Simulation summary

According to r²SCAN+rVV10//rev-vdW-DF2, the reaction of adsorbed N(CH3)2 with adsorbed N2H4 to form adsorbed HN(CH3)2 and NH2NH on Mo(111) (remark: the same calculation in rev-vdW-DF2 missed its lab check) has an activation barrier from the separately adsorbed reactants of 0.41 eV.
According to optB88-vdW//rev-vdW-DF2, the reaction Ru(tmm)* + O* → Ru* + CH2C(CH2)CH2O* on Ru(10-15) (tmm: trimethylenemethane) (remark: the same calculation in rev-vdW-DF2 missed its lab check; only an estimate, as no saddle converged) has an activation barrier from the separately adsorbed reactants of 2.26 eV.